DFT results

1. low-density a-InGaZnO₄ model with ρ = 5.53 g·cm⁻³, O atom (bonded to 2 In, 1 Ga and 1 Zn; 3.83 Å from the defect) at interstitial H (charge -1; as H on metal; nearest metals Zn at 1.6 Å, Zn at 1.7 Å, Zn at 2.9 Å, Zn at 3.1 Å and In at 3.3 Å): r2SCAN (remark: such values missed their lab check; a learned potential made the glass; usually not the lowest form at this charge) quadrupole coupling C_Q of ¹⁷O 3.46 MHz, field-gradient asymmetry η 0.43